Computed values

RPBE run on chlorine grain-boundary diffusion along the CSL Σ5 (210)[001] symmetric tilt boundary in face-centred cubic silver (remark: the same calculation in r2SCAN missed its lab check; may depend on the cell's width) finished: activation energy in the easiest direction minus the bulk value = -0.46 eV, ΔQ + E_seg for the direction of lowest activation energy, with ΔQ = Q_gb − Q_bulk = -1.05 eV